Calculated properties

Ir6Zn3Al2Ga in Immm (+1.2% shear strain between [001] and [010]) was studied in DFT-r2SCAN, where its lowest zone-center optical phonon frequency (negative if imaginary) equals 85.00 cm-1.

Ta2VMoC4 in R3m was studied in DFT-PBEsol, where its lowest zone-center optical phonon frequency (negative if imaginary) equals 79.82 cm-1.

orthorhombic Ga2AlN3 in C2221, #20 was studied in DFT-PBEsol, where its lowest zone-center optical phonon frequency (negative if imaginary) equals 178.4 cm-1, its κl,avg (300 K) equals 94.39 W m⁻¹ K⁻¹ and its average lattice thermal conductivity of the isotopically pure crystal at 300 K equals 100.7 W m⁻¹ K⁻¹.

Within DFT-r2SCAN, tetragonal AgMn2InTe4 in I-42m, #121 (+1.5% isotropic strain within the (001) plane) is found to have a lowest zone-center optical phonon frequency (negative if imaginary) of 38.75 cm-1.

cubic ordered Al0.875In0.125 in Fm-3m, #225 was studied in SOGGA, where its lowest zone-center optical phonon frequency (negative if imaginary) equals 75.47 cm-1.

Within PET-MAD-S 1.6 (machine-learned potential), rhombohedral Ni3AgAu2In6 in R-3, #148 (+3% isotropic strain within the (0001) plane) is found to have a lowest zone-center optical phonon frequency (negative if imaginary) of 49.56 cm-1.

orthorhombic GaAlB2N4 in Amm2, #38 (-0.75% isotropic strain within the (001) plane) was studied in DFT-r2SCAN, where its lowest zone-center optical phonon frequency (negative if imaginary) equals 197.8 cm-1.

Within DFT-PBEsol, tetragonal SrHg3Ga in I4mm, #107 (under uniaxial strain of -1.5% in the [100] direction) is found to have a lowest zone-center optical phonon frequency (negative if imaginary) of 26.52 cm-1.

tetragonal HfV2N in P4/nmm, #129 (cell parameters taken from HfTa2N) was studied in PET-OMat-S (machine-learned potential), where its lowest zone-center optical phonon frequency (negative if imaginary) equals 72.72 cm-1.

rhombohedral ordered Cd0.2Zn0.8Se in R3m, #160 was studied in DFT-r2SCAN, where its lowest zone-center optical phonon frequency (negative if imaginary) equals 30.69 cm-1.

InHSe in P-1 was studied in DFT (LDA) (remark: doubtful: it relaxed to a cell whose proportions differ from the given one's by over 8%), where its lowest zone-center optical phonon frequency (negative if imaginary) equals 39.94 cm-1.

Within DFT-HSE06, tetragonal La3AuGa2 in P4/mmm, #123 (-2.25% isotropic strain within the (001) plane) is found to have a lowest zone-center optical phonon frequency (negative if imaginary) of 48.42 cm-1.

Within DFT-r2SCAN, rutile MgF2 in P42/mnm (started as rutile) is found to have a lowest zone-center optical phonon frequency (negative if imaginary) of 84.53 cm-1, a κl,avg (300 K) of 23.51 W m⁻¹ K⁻¹, a basal-plane (⊥ c) lattice thermal conductivity at T = 300 K of 19.56 W m⁻¹ K⁻¹, a lattice thermal conductivity in the c direction at 300 K of 31.41 W m⁻¹ K⁻¹ and an average lattice thermal conductivity of the isotopically pure crystal at 300 K of 23.89 W m⁻¹ K⁻¹. Measurements on it find a thermal conductivity of 15 W/(m K) (293 K), a thermal conductivity of 21 W/(m K) (single crystal, in the basal plane) and a thermal conductivity of 0.21 W/(cm K) (single crystal, along c, at 273 or 293 K).

Within DFT-PBEsol, tetragonal ordered Mg0.6Zn0.4Te in I-4m2, #119 (uniaxial [001] strain of +2.25%, laterally clamped) is found to have a lowest zone-center optical phonon frequency (negative if imaginary) of 32.34 cm-1, a mean electronic dielectric constant ε∞ of 6.840, a long-wavelength refractive index n∞ averaged over polarisation directions of 2.615 and a birefringence Δn (ne − no) of -0.031.

Within DFT-r2SCAN, trigonal RbNaTeCl6 in P312, #149 (under uniaxial strain of -1.2% in the [1-100] direction) is found to have a lowest zone-center optical phonon frequency (negative if imaginary) of 20.83 cm-1, a mean electronic dielectric constant ε∞ of 2.767 and a long-wavelength refractive index n∞ averaged over polarisation directions of 1.663.

tetragonal CaLaS2 in P4/mmm, #123 was studied in vdW-DF3-opt2, where its lowest zone-center optical phonon frequency (negative if imaginary) equals 108.9 cm-1.

Within DFT-PBEsol, 3R-LaCuO2 (uniaxial [11-20] strain of +3%, laterally clamped) is found to have a lowest zone-center optical phonon frequency (negative if imaginary) of 109.2 cm-1.

Within DFT-r2SCAN, tetragonal BaAg2P2 in I4/mmm, #139 (cell parameters taken from BaCu2P2) is found to have a lowest zone-center optical phonon frequency (negative if imaginary) of 91.55 cm-1.

Within DFT-r2SCAN, tetragonal Hf2Sn in I4/mmm, #139 (cell parameters taken from Ti2Sn) is found to have a lowest zone-center optical phonon frequency (negative if imaginary) of 177.0 cm-1, a 300 K lattice-scattering resistivity in the basal plane of 34.58 μΩ-cm, a c-axis resistivity due to electron-phonon scattering at 300 K of 18.65 μΩ-cm, a total EPC strength λ of 0.191 and a 300 K electron mean free path of 11.96 nm.

Within PET-MAD-S 1.6 (machine-learned potential), tetragonal AgLa2Y in I-4m2, #119 is found to have a lowest zone-center optical phonon frequency (negative if imaginary) of -40.08 cm-1.

Within DFT-PBEsol, rhombohedral Sr2HgO3 in R-3m, #166 is found to have a lowest zone-center optical phonon frequency (negative if imaginary) of 73.84 cm-1.

Within DFT-r2SCAN, Ca2Co3Cu in R-3m (on the lattice of Ca2Co3Au) is found to have a lowest zone-center optical phonon frequency (negative if imaginary) of 101.3 cm-1.

Within SevenNet-l3i5 (machine-learned potential), trigonal WTiSi3C5 in P3m1, #156 (uniaxial [11-20] strain of -2.4%, laterally clamped) is found to have a lowest zone-center optical phonon frequency (negative if imaginary) of 49.26 cm-1.

Within DFT-PBEsol, monoclinic Al3PAsSb in Cm, #8 (+4.5% shear, axes [010] and [001]) is found to have a lowest zone-center optical phonon frequency (negative if imaginary) of 46.17 cm-1.